Task: estimate the r2SCAN+rVV10 with PBEsol's Born charges and ε∞ result for an anatase-type TiO2–GeO2 superlattice with (100) stacking (2 and 2 cation planes in turn, stress-free, space group Pmna, the ideal anatase cell's axes, single domain at 0 K and fixed strain) (remark: this method missed its lab check).
Answer: secant permittivity along the layer normal between ±1 MV/cm 20.3, out-of-plane ΔP at E = 1 MV/cm 1.71 μC cm⁻² and stored energy density U at 1 MV/cm along the stacking direction 0.85 J/cm³

Task: estimate the PBEsol result for polar orthorhombic (Pca21) ZrO2 with uncompensated vacancies on 1.56% of the O sites ((001) film at 0% biaxial strain, Zr32O63 cell, lowest unconstrained path found for polarization reversal in 32 formula units) (remark: not checked against measurements; a path that begins at a vacancy wasn't tried).
Answer: ferroelectric switching barrier 30.8 meV per formula unit

Task: estimate the r2SCAN on r2SCAN+rVV10 geometries result for a surface Hf atom (bonded to 4 O and 2 F, and to F of the adsorbate; 1.0 Å below the adsorbate-free surface's top heavy atom) beside intact adsorbed ClF3 on fluorinated monoclinic HfO2(001) with 7.6 × 10¹⁴ bridging F atoms/cm² (surface coverage 0.95 nm⁻²) (remark: one of several forms of this termination; the surface is metastable, as it has a lower form; at best metastable, as a reacted form is lower).
Answer: ground-state partial charge on Hf from Bader analysis 2.68 e and Bader charge of Hf with the core hole (hole charge included) 2.86 e

Q: What does rev-vdW-DF2 give for cleavage of WOCl4* into WOCl3* + Cl* on a tetragonal WSi2(112) slab terminated by Si and pre-covered by 4.8 CH3 per nm² (lateral cell area: 1.24 nm²) (remark: this method missed its lab check on clean surfaces' barriers; the surface itself rearranges; the layer rearranges into a higher form than its reference, and a lower one may exist; the clean surface was searched harder than the layer; DFT didn't follow the whole path; it binds differently on the clean surface; the clean surface's value is doubtful)?
A: The E_TS(covered) − E_TS(clean), both relative to the gas phase is 2.71 eV.

Q: What does r2SCAN-D4/SMD//B3LYP-D4 give for the aqueous cleavage of the Ge-Si bond of GeH2(OH)-SiH3 (a cluster model of SiGe) by HF2⁻ with NH4⁺ (3 further explicit waters, etchant at 1 mol/L, its parts already together, direct path with no adduct) (remark: this method missed its lab check)?
A: The ΔG_RC relative to isolated reactants (T = 25 °C) is 18.0 kJ/mol, the Gibbs free energy of the transition state (Ge–F formation, Ge–Si cleavage and H transfer) relative to the separated reactants at 25 °C is 142.8 kJ/mol and the G(product complex) − G(separated reactants) at 25 °C is -12.7 kJ/mol.

Task: estimate the PBEsol on r2SCAN geometries result for vacancy-mediated Pd diffusion in Ti2AlN in P63/mmc (substitutional on the Al site, paired with V_Al) (remark: not checked against measurements).
Answer: solute–vacancy binding energy (positive = attractive) -0.06 eV

Task: estimate the r2SCAN result for a freestanding [0001]-oriented nanowire, 0.79 nm in diameter, of Ti in P63/mmc (13 atoms per unit cell, T = 300 K, transport along the wire axis) (remark: not checked against measurements; partly reconstructed from the ideal cut; a lower magnetic state may have been missed; magnetic here, unlike the bulk, perhaps spuriously).
Answer: ballistic conductance at -0.2 eV relative to the Fermi level 2.97 G₀, ballistic conductance at -0.1 eV relative to the Fermi level 2.99 G₀, ballistic conductance at +0.1 eV relative to the Fermi level 1.91 G₀ and ballistic conductance at +0.2 eV relative to the Fermi level 2.54 G₀

Q: What does ωB97M-V//ωB97X-D3(BJ) give for gaseous NbCl3(OtBu) (name: (tert-butoxo)trichloroniobium) (remark: not checked against measurements)?
A: The adiabatic electron affinity (EA_a) is 1.90 eV.